First-principles data

r²SCAN+rVV10 predicts that the band of the Si-O stretch of OH bonded to Hf and Si (mixed with the torsion of OH bonded to Si; 2 modes per cell) at the reacting site before the step Hf-O-H* + Hf(NMe2)4 → Hf-O-Hf(NMe2)3* + HNMe2 (earlier: HfCl4 binds at O-H and loses Cl as HCl, then H2O replaces the grafted group's Cl with OH, releasing HCl (three times)) on hydroxylated (101) face of α-cristobalite SiO2 with 4.9 OH nm⁻² present as single silanols (cell area 1.6 nm²) (remark: not checked against measurements) has a surface-normal component of the infrared intensity per cell of 44 km/mol.